With r2SCAN+rVV10, we obtain for zinc blende AlN co-doped with 2.08% Li and 4.17% Ti on the cation sites (cell and ions relaxed to zero stress, single Al45Ti2LiN48 SQS cell) (remark: not checked against measurements) a cell length a of 4.379 Å.
Calculations on Hf at the Al position paired with S at the N position in aluminium nitride (charge 0, spin 1, about C3v symmetry, nucleus: Al with 3 N at 1.85 to 1.87 Å and 1 S at 2.19 Å, 3.76 Å from the atom with the most spin, mean of 3 alike) with r2SCAN on HSE06 geometries yield a ²⁷Al quadrupolar coupling constant of 8.59 MHz and a net spin within the atom's Voronoi cell of 0.034 electrons.
Calculations on a gain peak (mostly the O-H stretch of OH bonded to Si) in the infrared difference spectrum (after less before, reacting groups only, field normal to the surface, 20 cm-1 line width) of the step O-H* + SiMe3(NMe2) → O-SiMe3* + HNMe2 on α-cristobalite SiO2(101) with 4.9 single silanols per nm² (1.6 nm² cell) with r2SCAN+rVV10 (remark: not checked against measurements; the product may have lower forms) yield an IR intensity increase ΔI per cell, as one line of the same peak height of 14 km/mol.
With LAK with a full core hole on r2SCAN geometries, we obtain for an O atom (neighbours Ga at 1.80 Å (which has 4 O), In at 2.05 Å (6 O), In at 2.11 Å (6 O)) in amorphous In-Ga oxide (In:Ga = 2:1) (defect-free, quenched sample 1, rearranged to a lower form, 1 eV broadening, energy scale calibrated to ZnO's measured peak) (remark: such values missed their lab check; a learned potential made the glass) an onset energy of the oxygen K-edge NEXAFS spectrum at the 0.25 Mb level of 531.77 eV, a center of gravity of the O K-edge absorption from 528 to 548 eV of 538.77 eV, a position of the 1st of 2 absorption peaks at the O K edge of 534.2 eV and an O K-edge absorption peak energy (2nd of 2 peaks) of 539.8 eV.
With DFT (r2SCAN), we obtain for substitutional V on the W site in amorphous W39Si23N38 (avg. over sites) (remark: not checked against measurements; a learned potential made the glass) a substitutional energy with respect to bulk vanadium and bulk tungsten of -1.32 eV.
With LDA on r2SCAN+rVV10 geometries, we obtain for the short-circuited Mo(110)/Pca2_1-ZrO2(001)/Mo(110) heterostructure (8 cation planes thick, bcc Mo strained to fit the film, abrupt single-domain model, polarization counted from cubic fluorite, with 1 O removed for each outermost cation at its top interface, polarized toward the top interface) (remark: not checked against measurements; a band edge may be pinned at the Fermi level) an out-of-plane electric field E_film (negative if opposed to the polarization P) of -4.0 MV/cm.
Calculations on Ru migration by the vacancy mechanism in RhAl (space group Pm-3m) (starting from Ru on Al's site and a vacancy of Al, whose lowest pair has Ru moved to Rh's site) with DFT (r2SCAN) (remark: not checked against measurements; the host rearranges differently round the pair and the lone vacancy) yield an impurity–vacancy binding energy (positive if attractive) of 0.22 eV.
Calculations on interstitial O paired with Ta substituting for Ru in elemental ruthenium (space group P63/mmc) (pair at 1.91 Å in a cell of 96 lattice sites, no bridging host atoms, 3 Ru in the first shell of O) with DFT (r2SCAN) yield a change in total relaxation volume on association of the two defects of 0.2 Å^3, a largest displacement among the host lattice atoms of 0.24 Å, a net Bader charge of tantalum of 1.54 e, a shortest tantalum-ruthenium distance of 2.49 Å, an off-centre shift of tantalum relative to its lattice site of 0.35 Å and a net Bader charge of oxygen of -1.05 e.
Calculations on the gas-phase ligand exchange Ti(N(CH3)2)2Cl2 + AlCl3 → Ti(N(CH3)2)Cl3 + Al(N(CH3)2)Cl2 with ωB97M-V//ωB97X-D3(BJ) (remark: not checked against measurements) yield a ΔH of reaction at 298 K of 2.8 kJ mol⁻¹, a free enthalpy of reaction ΔrG at 100 °C and 1 bar of 2.0 kJ mol⁻¹, a free enthalpy of reaction ΔrG at 200 °C and 1 bar of 1.7 kJ mol⁻¹, a free enthalpy of reaction ΔrG at 300 °C and 1 bar of 1.3 kJ mol⁻¹ and a free enthalpy of reaction ΔrG at 400 °C and 1 bar of 1.0 kJ mol⁻¹.
With transition-state theory with Eckart tunneling on PW6B95-D3(BJ)//ωB97X-D3(BJ), we obtain for the gas-phase protolysis W((CH3)3CN)2(N(CH3)2)2 + CH3OH → W((CH3)3CN)2(N(CH3)2)(CH3O) + HN(CH3)2 (remark: the same calculation in ωB97M-V missed its lab check on rates) a log10 k at 100 °C (high-pressure limit, k in cm³ molecule⁻¹ s⁻¹) of -17.3, a log10 k at 200 °C (high-pressure limit, k in cm³ molecule⁻¹ s⁻¹) of -16.9, a log10 k at 300 °C (high-pressure limit, k in cm³ molecule⁻¹ s⁻¹) of -16.6 and a log10 k at 400 °C (high-pressure limit, k in cm³ molecule⁻¹ s⁻¹) of -16.4.
With DFT (r2SCAN), we obtain for Sn at the Al position in rhombohedral lanthanum aluminium oxide (space group R-3c) (charge -1, atom: O with 1 Al at 1.80 Å, 1 Sn at 2.18 Å and 3 La at 2.28 to 3.23 Å, 2.2 Å from the defect) an O Bader charge q (ground state) of -1.44 e and a Bader charge difference Δq of O (defective minus pristine crystal) of 0.11 e.
With r2SCAN+rVV10//rev-vdW-DF2, we obtain for AlH(CH3) on Al/Ir-terminated IrAl(110) with 2.9 preadsorbed CH2CHCH2 per nm² (slab cell with a surface area of 1.02 nm²) (remark: the same calculation in rev-vdW-DF2 missed its lab check on clean surfaces; a bond is so stretched that an adsorbate may be little more than its pieces) a formation energy relative to Al(s) and CH4(g) of -1.96 eV and a weakening of adsorption relative to the clean surface (positive if weaker) of 0.15 eV.
Calculations on an O atom (bonded to 3 Ga at 1.80 to 2.07 Å) in amorphous Ga-Zn oxide (Ga:Zn = 2:1) (defect-free, quenched sample 5) with HSE06 on r2SCAN geometries (remark: such values missed their lab check; a learned potential made the glass; the sign means little, as η is near 1) yield a ¹⁷O quadrupole coupling constant (C_Q) of 6.00 MHz.
Calculations on the O self-interstitial in cubic yttrium sesquioxide (space group Ia-3) (charge 0, C1 symmetry, local vibrational mode: the only one, mainly a stretch of O-O) with HSE06 at r2SCAN's lattice (remark: its lab check passed, but had no case like this) yield a harmonic frequency ω of 1011 1/cm.
Calculations on a vacancy on the Te sublattice of zinc telluride (+2 charge state, 1 × 10²⁰ defects per cm³, excluding phonon scattering by free carriers) with PBEsol (partly with r2SCAN force constants) + T-matrix and Boltzmann transport (remark: the same calculation in r2SCAN missed its lab check on dopants that give free carriers; the defect's scattering is probably a little low; a lower structure may have been missed; this charge state may not be the stable one) yield a reduction in lattice thermal conductivity at 300 K of 70 % and a Δ(1/κ) at 300 K of 110 m K/kW.
Calculations on an m-Hf0.5Zr0.5O2 (001) slab in vacuum (P21/c, 6 cation layers) (Hf/Zr alternating planes, 2×1 cell, bare surfaces, 1 Be_Hf and 1 V_O per 53 Å² cell, dopants in the subsurface cation layer of the face whose vacuum level was lower before doping) with r2SCAN+rVV10 (remark: this method missed its lab check) yield an energy change on moving Be from the film's middle to the site, negative if favorable of -0.650 eV per Be.